Nb3Hf3GeSi2 (space group P-62m) / PBEsol / density of states within about 0.4 eV of the Fermi energy 0.578 states/eV per atom
γ-zirconium monohydride / MS2 / density of states within about 0.4 eV of the Fermi energy 0.524 states/eV per atom
Pd6CuBi (space group P4/mmm), Pb substituting for Bi, 1 in 4 / rev-vdW-DF2 / density of states within about 0.4 eV of the Fermi energy 0.942 states/eV per atom
Al1 Ga2 Ru12 (space group #87) / HSE06 / density of states within about 0.4 eV of the Fermi energy 0.821 states/eV per atom
ZrS (space group P4/nmm), W substituting for Zr, 1 in 16 / HSE06 / density of states within about 0.4 eV of the Fermi energy 0.393 states/eV per atom
Au1 Cu1 Ni2 Sn4 (space group #164), Zn$_{Sn}$ center (next to 3 Cu and 3 Ni), 1 out of 16 / HSE06 / density of states within about 0.4 eV of the Fermi energy 0.343 states/eV per atom
AgCu2 (space group Fd-3m), neutral Ag vacancy, 24-atom cell / BEEF-vdW / density of states within about 0.4 eV of the Fermi energy 0.304 states/eV per atom
Ge4 Ni4 Pd3 (space group #44), Al$_{Ge}$ center (9-fold site), 1 out of 12 / PBEsol / density of states within about 0.4 eV of the Fermi energy 0.448 states/eV per atom
Ti2PtSi2 (space group P4/mbm), neutral Ti vacancy, 30-atom cell / HSE06 / density of states within about 0.4 eV of the Fermi energy 0.356 states/eV per atom
ordered Mg$_{0.5}$Zn$_{0.5}$Ga$_{3}$ (space group #123) / HISS / density of states within about 0.4 eV of the Fermi energy 0.310 states/eV per atom
C1 Si1 V3 (space group #62), Vac$_{C}^{×}$ center, 40-atom simulation cell / r²SCAN+D3(BJ)-ATM / density of states within about 0.4 eV of the Fermi energy 0.601 states/eV per atom
Mn4Rh4CoIr3Si4 (space group P-43m) / r²SCAN+rVV10 / density of states within about 0.4 eV of the Fermi energy 0.237 states/eV per atom / spin polarisation in the vicinity of the Fermi level 83.01 % / maximum site-projected spin moment 3.784 μ_B
Al1 Sb2 Y6 (space group #189), V$_{Y}^{×}$ center (11-fold site), 27-atom simulation cell / r²SCAN / density of states within about 0.4 eV of the Fermi energy 1.145 states/eV per atom
Fe3Co4Ni5 (space group P2/m) / PBEsol / density of states within about 0.4 eV of the Fermi energy 0.892 states/eV per atom / spin polarisation in the vicinity of the Fermi level -42.11 % / maximum site-projected spin moment 2.723 μ_B
Bi3 K1 Zn4 (space group #166) / PBEsol / density of states within about 0.4 eV of the Fermi energy 0.208 states/eV per atom
Cu1 Np1 Rb1 S3 (space group #63) / PBEsol / density of states within about 0.4 eV of the Fermi energy 1.000 states/eV per atom / spin polarisation in the vicinity of the Fermi level 99.99 % / maximum site-projected spin moment 2.925 μ_B